DFT results

3-monolayer-thick WSe2 film stacked AbA/BcB/AbA, sites lettered from the bottom, anions in capitals, in an applied vertical field D/ε0, positive upward, atoms held fixed by LDA (remark: not checked against measurements) -> electronic polarizability per area α_⊥/ε_0 (from the slope of the potential step versus applied field) 16.86 angstrom
3-layer WS2 with AbA CaC AbA stacking, sites lettered from the bottom, anions in capitals, in an applied vertical field D/ε0, positive upward, atoms held fixed by LDA (remark: not checked against measurements) -> electronic polarizability per area α_⊥/ε_0 (from the slope of the potential step versus applied field) 15.53 angstrom
AbA-BaB-stacked antiparallel bilayer with MoSe2 on top of WSe2, sites lettered from the bottom, anions in capitals, strained to a common lattice, in an applied vertical field D/ε0, positive upward, atoms held fixed by LDA (remark: not checked against measurements) -> electronic polarizability per area α_⊥/ε_0 (from the slope of the potential step versus applied field) 11.24 angstrom
a parallel bilayer of H-MoTe2 in AbA BcB stacking, sites lettered from the bottom, anions in capitals, in an applied vertical field D/ε0, positive upward, atoms held fixed by rev-vdW-DF2 (remark: not checked against measurements) -> electronic polarizability per area α_⊥/ε_0 (from the slope of the potential step versus applied field) 12.79 angstrom
3-layer stack of InSe in AbbA BccB AbbA stacking, sites lettered from the bottom, anions in capitals, in an applied vertical field D/ε0, positive upward, atoms held fixed by LDA (remark: not checked against measurements) -> electronic polarizability per area α_⊥/ε_0 (from the slope of the potential step versus applied field) 21.92 angstrom
3-layer stack of BN in Ab Bc Ca stacking, sites lettered from the bottom, anions in capitals, in an applied vertical field D/ε0, positive upward, atoms held fixed by rev-vdW-DF2 (remark: not checked against measurements) -> electronic polarizability per area α_⊥/ε_0 (from the slope of the potential step versus applied field) 6.28 angstrom
a parallel bilayer of GaSe in AbbA BccB stacking, sites lettered from the bottom, anions in capitals, in an applied vertical field D/ε0, positive upward, atoms held fixed by rev-vdW-DF2 (remark: not checked against measurements) -> electronic polarizability per area α_⊥/ε_0 (from the slope of the potential step versus applied field) 13.74 angstrom
an antiparallel bilayer of ZrSe2 in AbC AcB stacking, sites lettered from the bottom, anions in capitals, in an applied vertical field D/ε0, positive upward, atoms held fixed by r2SCAN+rVV10 (remark: not checked against measurements) -> electronic polarizability per area α_⊥/ε_0 (from the slope of the potential step versus applied field) 10.34 angstrom